DFT results

With HSE06, we obtain for AgPdSc [#63] (remark: without LO-TO splitting) a maximum zone-center phonon frequency (no LO-TO splitting) of 240 cm^-1. With r2SCAN, we obtain for Pd5Al3 [Cmmm] an average volume per atom of 14 Å^3/atom.